{"formula": "Sn₄Si₄C₅Ge₃", "sg": "Pm, monoclinic", "case": "-2.25% biaxial strain parallel to (100)", "xc": "PBEsol", "volume [Å³/atom]": 16.3}
{"formula": "TiMo2Si2C5", "sg": "R3m", "xc": "MACE-MPA-0 (machine-learned potential)", "volume [Å³/atom]": 12.0}
{"formula": "PbSiGe₂", "sg": "P3m1, trigonal", "case": "pressurized to 4.5 GPa", "xc": "PBE", "volume [Å³/atom]": 25.1}
{"formula": "HfTi₂Nb₂N₅", "sg": "R3̄m, rhombohedral", "xc": "PBEsol", "volume [Å³/atom]": 10.2}